Simulation summary

formula	space group	system	theory	surface energy per unit area [J m-2]
MnSnF$_4$	Cmc2$_1$	(1 1 0)-oriented surface	r²SCAN+U	0.29
Hf$_2$Ni	I4/mcm	(3 2 1)-oriented surface, spin polarisation off	r2SCAN	2.16